| formula | space group | system | method | remark | isotropic aggregate V_P [km s⁻¹] | speed of sound (shear waves, polycrystal) [km s⁻¹] | θ_D^el [K] |
|---|---|---|---|---|---|---|---|
| tetragonal CrRuIr₂ | P4/mmm | on the lattice of NbRuIr2 | DFT-r2SCAN | doubtful | 5.054 | 3.123 | 418.2 |